Calculated properties

Q: What does PET-OMAD-S (machine-learned potential) give for a (110)-oriented surface of tetragonal WRu2Ga (space group P4/mmm, #123) (6.3 Å slab)?
A: The surface energy per unit area is 2.34 J/m².